Simulation summary

compound & space group & measured & functional & E$_{form}$ [eV atom⁻¹] \\
\hline
AuCl$_3$ & P2$_1$/c & formation enthalpy -118.4 kJ/mol (298 K) & r²SCAN, corrected for spin-orbit coupling & -0.43 \\